Simulation summary

Ag5 Cu1 (space group C2/m, #12) by r2SCAN meta-GGA -> density of electronic states at εF 0.26 per eV per atom
C2 Ga1 Ta4 (space group Cmcm, #63) by r2SCAN meta-GGA -> Fermi-level density of states g(EF) in the presence of SOC 0.35 per eV per atom